MACE-MPA-0 (machine-learned potential) gives a neutral Zr antisite on the Ti site in Zr₂TiGeO₈ (C222, no. 21) (48-atom supercell, referenced to the pure elements) a formation energy of -0.9 eV. MS0 gives a neutral Te-on-Cr antisite in SnCr2Te4 (I41/amd) (28-atom cell, from the pure elements) (remark: doubtful: it includes the strain energy of another functional's geometry) a formation energy of 1.6 eV. SG4 predicts that a neutral Mo antisite on the W site in ordered W₀.₅Mo₀.₅Ru₃ (P3̄m1, no. 164) (48-atom supercell, referenced to the pure elements) (remark: doubtful: it includes the strain energy of another functional's geometry) has a formation energy of 0.0 eV. optB86b-vdW gives a neutral U antisite on the Zn site in UNi₄Zn (F4̄3m, no. 216) (24-atom supercell, referenced to the pure elements) (remark: doubtful: it includes the strain energy of another functional's geometry) a formation energy of 0.8 eV. DFT-PBEsol predicts that a neutral S vacancy in ordered CuS₀.₅Te₀.₅ (I4̄2d, no. 122) (32-atom supercell, referenced to the pure elements) has a formation energy of 1.8 eV. PET-OMAD-S+D3(BJ) (machine-learned potential) gives a neutral H interstitial in HfPtGe (Pnma) (24-atom cell, from the pure elements) a formation energy of 0.3 eV. PET-OMat-S (machine-learned potential) gives a neutral Sb vacancy in YCd₂SbO₆ (R3, no. 146) (40-atom supercell, referenced to the pure elements) a formation energy of 13.0 eV. DFT-PBEsol predicts that a neutral Hf-on-Ru antisite in HfCrRuAl (F-43m) (32-atom cell, from the pure elements) (remark: doubtful) has a formation energy of 2.4 eV. MACE-MPA-0 (machine-learned potential) predicts that a neutral Sb vacancy (site 1 of 7) in InGa7PSb7 (Cm) (32-atom cell, from the pure elements) has a formation energy of 2.0 eV. DFT-HSE06 predicts that a neutral Sc-on-Ag antisite in ScAgTe2 (R3m) (28-atom cell, from the pure elements) (remark: doubtful: it includes the strain energy of another functional's geometry) has a formation energy of -0.1 eV. r²SCAN+D3(BJ) predicts that a neutral Cu antisite on the Si site in Cu₃Si (Pmmn, no. 59) (32-site supercell, μ_Si at the Si-rich limit) (remark: doubtful: it includes the strain energy of another functional's geometry) has a formation energy of 0.4 eV. PET-OMat-S (machine-learned potential) predicts that a neutral Ti vacancy in TiMnFe₂Ir₂Al₂ (P4̄m2, no. 115) (32-atom supercell, referenced to the pure elements) has a formation energy of 4.1 eV. r²SCAN+rVV10 gives a neutral Ni vacancy (site 1 of 2) in Sc₅PdNi₄ (P4/mmm, no. 123) (40-atom supercell, referenced to the pure elements) (remark: doubtful: it includes the strain energy of another functional's geometry) a formation energy of 1.4 eV. optB86b-vdW predicts that a neutral Co vacancy in HfVCo4 (F-43m) (24-atom cell, from the pure elements) (remark: doubtful: it includes the strain energy of another functional's geometry) has a formation energy of 1.9 eV. DFT-HSE06 predicts that a neutral F vacancy in MnHfF₆ (Fm3̄m, no. 225) (32-atom supercell, referenced to the pure elements) (remark: doubtful: it includes the strain energy of another functional's geometry) has a formation energy of 6.5 eV. DFT-PBEsol gives a neutral Ge vacancy in Ti₆FeGe₂ (P6̄2m, no. 189) (27-atom supercell, referenced to the pure elements) a formation energy of 3.8 eV. DFT-r2SCAN gives a neutral N vacancy (site 5 of 8) in ordered In₀.₃₇₅Al₀.₆₂₅N (Cm, no. 8) (48-atom supercell, referenced to the pure elements) a formation energy of 2.5 eV. SOGGA gives a neutral Cs vacancy (next to 1 As) in Cs4AsI (R-3m) (24-atom cell, from the pure elements) a formation energy of 0.9 eV. r²SCAN+D3(BJ)-ATM gives a neutral S vacancy in Sc₂InS₄ (I4₁/amd, no. 141) (28-atom supercell, referenced to the pure elements) a formation energy of 3.1 eV. r²SCAN+D3(BJ) predicts that a neutral O vacancy in Rb5AuO2Po (P4/mmm) (36-atom cell, from the pure elements) has a formation energy of 3.6 eV. SevenNet-0 (machine-learned potential) gives a neutral N vacancy (site 2 of 3) in Sr2LaNbN4 (Pmn21) (32-atom cell, from the pure elements) a formation energy of 2.6 eV. SOGGA predicts that a neutral S antisite on the Te site (next to 2 Ge and 1 Sn) in Sn₂Ge₂STe₃ (Pm, no. 6) (32-atom supercell, referenced to the pure elements) (remark: doubtful: it includes the strain energy of another functional's geometry) has a formation energy of -0.1 eV. DFT-PBEsol predicts that a neutral B vacancy in CaYPd₈B₂ (P3̄1m, no. 162) (36-atom supercell, referenced to the pure elements) has a formation energy of 1.2 eV. r²SCAN+D3(BJ) predicts that a neutral Ga vacancy (3-fold site) in Ga₂Al₄N₃P₃ (P3m1, no. 156) (48-atom supercell, referenced to the pure elements) (remark: doubtful) has a formation energy of 4.7 eV. DFT-PBEsol predicts that a neutral Cu antisite on the Al site in RhCuAl₂ (Fm3̄m, no. 225) (32-atom supercell, referenced to the pure elements) (remark: doubtful) has a formation energy of 0.8 eV. DFT-r2SCAN predicts that a neutral N vacancy in LaPdGaN (P4/nmm) (32-atom cell, from the pure elements) has a formation energy of 2.5 eV. WC predicts that a neutral In vacancy (site 3 of 3) in Mg₄AgIn₅ (P4/mmm, no. 123) (40-atom supercell, referenced to the pure elements) (remark: doubtful: it includes the strain energy of another functional's geometry) has a formation energy of 1.1 eV. PET-OMat-S (machine-learned potential) gives a neutral S self-interstitial in Pb₇STe₆ (C2/m, no. 12) (42-atom supercell, referenced to the pure elements) a formation energy of 0.7 eV. DFT-HSE06 gives neutral H at an interstitial site in LiBa₄Ta₃O₁₂ (Im3̄m, no. 229) (40-atom supercell, referenced to the pure elements) (remark: doubtful: it includes the strain energy of another functional's geometry) a formation energy of 1.7 eV. WC gives a neutral Ge vacancy in Hf₄AuGeN₂ (P6̄m2, no. 187) (32-atom supercell, referenced to the pure elements) (remark: doubtful: it includes the strain energy of another functional's geometry) a formation energy of 2.4 eV. r²SCAN+D3(BJ) predicts that a neutral Ga antisite on the As site (site 2 of 2) in In₆GaP₅As₂ (Cm, no. 8) (42-atom supercell, referenced to the pure elements) (remark: doubtful) has a formation energy of 2.1 eV. TM predicts that a neutral Si antisite on the Mg site in Mg₃RhAl₃Si₂ (P31m, no. 157) (54-atom supercell, referenced to the pure elements) (remark: doubtful: it includes the strain energy of another functional's geometry) has a formation energy of 0.8 eV.